Within r²SCAN+rVV10 with HSE06 band edges, cubic GaAs(100) with a matlockite-type NdOCl(001) overlayer (remark: 4f levels left out) is found to have a valence band discontinuity ΔE_v (positive if higher in the film) of -3.22 eV and a conduction band discontinuity ΔE_c (positive if higher in the film) of 1.41 eV.
Within r²SCAN+rVV10 with HSE06 band edges, tetragonal PrSF(001) with a t-HfO2(001) overlayer (remark: 4f levels left out) is found to have a valence band discontinuity ΔE_v (positive if higher in the film) of -2.15 eV and a conduction band discontinuity ΔE_c (positive if higher in the film) of 2.08 eV.